tetragonal Fe₅SiB₂(1 0 5) surface (space group I4/mcm) was studied in r²SCAN, where its surface energy equals 2.5 J/m². Within r²SCAN, rhombohedral Hf₂NiAl₃(101̄1) surface (space group R3̄m) is found to have a surface energy of 1.9 J/m². Within r²SCAN+rVV10, rhombohedral PtIrTe₃(0001) surface (space group R3̄m) is found to have a surface energy of 0.4 J/m². The (001) surface of Zr4Si3Sb5 (space group P-42m) was studied in r²SCAN, where its surface energy equals 0.8 J/m². The (31-2) surface of Li2Sn2S3 (space group C2/c) was studied in r²SCAN+rVV10, where its surface energy equals 0.4 J/m². The (221) surface of L12 TiPt3 (space group Pm-3m) was studied in r²SCAN, where its surface energy equals 2.2 J/m². Within r²SCAN, triclinic Ag₁₆Ge₇SiO₂₄(3 1 1) surface (space group P1) (remark: may be polar) is found to have a surface energy of 0.7 J/m². cubic ScHfOs₂(1 1 0) surface (space group Fm3̄m) was studied in r²SCAN, where its surface energy equals 2.6 J/m². Within r²SCAN, rhombohedral LiSr₃RuO₆(011̄2) surface (space group R3̄c) is found to have a surface energy of 1.1 J/m². Within r²SCAN, orthorhombic ZrTiIr(1 2 1) surface (space group Imma) is found to have a surface energy of 2.3 J/m². Within r²SCAN, cubic Th₃Ni₃Sn₄(3 1 0) surface (space group I4̄3d) (no spin) is found to have a surface energy of 1.3 J/m². Within r²SCAN, triclinic Li₃Cu₈(2̄ 1 1) surface (space group P1̄) is found to have a surface energy of 1.2 J/m².